Formula; Space group; Method; Remark; Result
Mg2ScNbO6; Fm-3m; DFT-r2SCAN; doubtful; harmonic mean of the directional hole effective masses 1.537 mₑ
ordered Al0.75Ga0.25Sb0.75P0.25; R3m; TASK; -; harmonic mean of the directional hole effective masses 0.222 mₑ
ordered BaSe0.75Te0.25; Pmmm; optB88-vdW; -; harmonic mean of the directional hole effective masses 0.460 mₑ
Ba2Ca2IBr7; Cm; rVV10; -; "harmonic mean of the directional hole effective masses 1.094 mₑ; G_Hill 6.50 GPa; E_Hill 16.96 GPa; ν_VRH 0.304"
Ga2InLuN4; P3m1; DFT-r2SCAN; -; harmonic mean of the directional hole effective masses 0.717 mₑ
Pb3Mg2S3Se2; R-3m; DFT-PBEsol; -; "harmonic mean of the directional hole effective masses 0.231 mₑ; G_Hill 31.55 GPa; E_Hill 81.01 GPa; elastic stiffness coefficient c11 96.73 GPa; elastic stiffness coefficient c12 40.25 GPa"
B5P4Sb; Imm2; DFT (LDA); doubtful; harmonic mean of the directional hole effective masses 0.351 mₑ
ordered Cd0.5Hg0.25Zn0.25Se0.5S0.5; Pmm2; GLLB-SC; -; harmonic mean of the directional hole effective masses 0.262 mₑ